orthorhombic Hf2Rh5Sb (space group Pbam) by r2SCAN meta-GGA -> Drude plasma frequency 0.84 eV, square root of the mean-square Fermi velocity 2.69 ×10⁵ m/s, λ × ρ_0 214 ×10⁻¹⁶ Ω m², minimum plasma frequency 0.74 eV, largest intraband plasma frequency 0.93 eV, ρ_0λ along the best axis 173 ×10⁻¹⁶ Ω m²
tetragonal protactinium dicarbide (space group I4/mmm) by r2SCAN meta-GGA -> Drude plasma frequency 5.46 eV, square root of the mean-square Fermi velocity 4.39 ×10⁵ m/s, λ × ρ_0 8.01 ×10⁻¹⁶ Ω m², minimum plasma frequency 4.49 eV, largest intraband plasma frequency 7.01 eV, ρ_0λ along the best axis 5.46 ×10⁻¹⁶ Ω m²
tetragonal MgCuAgAu (space group P4/nmm) by r2SCAN meta-GGA -> Drude plasma frequency 7.42 eV, square root of the mean-square Fermi velocity 11.0 ×10⁵ m/s, λ × ρ_0 10.2 ×10⁻¹⁶ Ω m², minimum plasma frequency 7.38 eV, largest intraband plasma frequency 7.49 eV, ρ_0λ along the best axis 10.1 ×10⁻¹⁶ Ω m²
hexagonal Sc5Ag3 (space group P6_3/mcm) by r2SCAN meta-GGA -> Drude plasma frequency 2.01 eV, square root of the mean-square Fermi velocity 1.56 ×10⁵ m/s, λ × ρ_0 20.7 ×10⁻¹⁶ Ω m², minimum plasma frequency 1.91 eV, largest intraband plasma frequency 2.19 eV, ρ_0λ along the best axis 17.0 ×10⁻¹⁶ Ω m²
La2Zn4AlSi3 (space group P-4m2) by r2SCAN meta-GGA -> Drude plasma frequency 4.05 eV, square root of the mean-square Fermi velocity 6.64 ×10⁵ m/s, λ × ρ_0 21.4 ×10⁻¹⁶ Ω m², minimum plasma frequency 3.13 eV, largest intraband plasma frequency 4.43 eV, ρ_0λ along the best axis 18.8 ×10⁻¹⁶ Ω m²
cubic ScNiRhZn (space group F-43m) by r2SCAN meta-GGA -> Drude plasma frequency 3.77 eV, square root of the mean-square Fermi velocity 3.72 ×10⁵ m/s, λ × ρ_0 15.2 ×10⁻¹⁶ Ω m²
monoclinic NiAsTe (space group P2_1/c) by r2SCAN meta-GGA -> Drude plasma frequency 4.12 eV, square root of the mean-square Fermi velocity 4.72 ×10⁵ m/s, λ × ρ_0 14.7 ×10⁻¹⁶ Ω m², minimum plasma frequency 3.34 eV, largest intraband plasma frequency 4.61 eV, ρ_0λ along the best axis 11.9 ×10⁻¹⁶ Ω m²
MgIn4SnS8 (space group R3m) by r2SCAN meta-GGA -> Drude plasma frequency 1.53 eV, square root of the mean-square Fermi velocity 2.96 ×10⁵ m/s, λ × ρ_0 85.2 ×10⁻¹⁶ Ω m², minimum plasma frequency 1.45 eV, largest intraband plasma frequency 1.67 eV, ρ_0λ along the best axis 74.0 ×10⁻¹⁶ Ω m²
orthorhombic BaInAs (space group Pnma) by r2SCAN+rVV10 -> Drude plasma frequency 1.13 eV, square root of the mean-square Fermi velocity 4.53 ×10⁵ m/s, λ × ρ_0 189 ×10⁻¹⁶ Ω m², minimum plasma frequency 0.85 eV, largest intraband plasma frequency 1.47 eV, ρ_0λ along the best axis 126 ×10⁻¹⁶ Ω m²
tetragonal MgTa2Ru3 (space group P4/mmm) by r2SCAN meta-GGA -> Drude plasma frequency 2.44 eV, square root of the mean-square Fermi velocity 4.75 ×10⁵ m/s, λ × ρ_0 45.8 ×10⁻¹⁶ Ω m², minimum plasma frequency 1.08 eV, largest intraband plasma frequency 2.89 eV, ρ_0λ along the best axis 33.1 ×10⁻¹⁶ Ω m²
Ta3Fe (space group P21/m) by r2SCAN meta-GGA -> Drude plasma frequency 3.74 eV, square root of the mean-square Fermi velocity 3.85 ×10⁵ m/s, λ × ρ_0 14.2 ×10⁻¹⁶ Ω m², minimum plasma frequency 2.29 eV, largest intraband plasma frequency 5.23 eV, ρ_0λ along the best axis 7.71 ×10⁻¹⁶ Ω m²
orthorhombic MnFePt2 (space group Cmmm) by r2SCAN meta-GGA -> Drude plasma frequency 3.98 eV, square root of the mean-square Fermi velocity 4.14 ×10⁵ m/s, λ × ρ_0 14.2 ×10⁻¹⁶ Ω m², minimum plasma frequency 3.04 eV, largest intraband plasma frequency 4.85 eV, ρ_0λ along the best axis 9.52 ×10⁻¹⁶ Ω m²
hexagonal Ti3Rh2IrGa3 (space group P-62m) by r2SCAN meta-GGA -> Drude plasma frequency 1.68 eV, square root of the mean-square Fermi velocity 2.52 ×10⁵ m/s, λ × ρ_0 50.8 ×10⁻¹⁶ Ω m², minimum plasma frequency 1.60 eV, largest intraband plasma frequency 1.72 eV, ρ_0λ along the best axis 49.8 ×10⁻¹⁶ Ω m²
rhombohedral MgAu12Al6 (space group R-3) by r2SCAN meta-GGA -> Drude plasma frequency 4.64 eV, square root of the mean-square Fermi velocity 7.28 ×10⁵ m/s, λ × ρ_0 17.8 ×10⁻¹⁶ Ω m², minimum plasma frequency 4.40 eV, largest intraband plasma frequency 5.09 eV, ρ_0λ along the best axis 15.3 ×10⁻¹⁶ Ω m²
trigonal LaScAu2Ga2 (space group P-3m1) by r2SCAN meta-GGA -> Drude plasma frequency 3.81 eV, square root of the mean-square Fermi velocity 5.98 ×10⁵ m/s, λ × ρ_0 21.6 ×10⁻¹⁶ Ω m², minimum plasma frequency 3.23 eV, largest intraband plasma frequency 4.07 eV, ρ_0λ along the best axis 20.3 ×10⁻¹⁶ Ω m²
cubic ZnMn4Se8 (space group F-43m) by r2SCAN meta-GGA -> Drude plasma frequency 2.20 eV, square root of the mean-square Fermi velocity 3.35 ×10⁵ m/s, λ × ρ_0 37.8 ×10⁻¹⁶ Ω m², spin polarisation of the current 100 %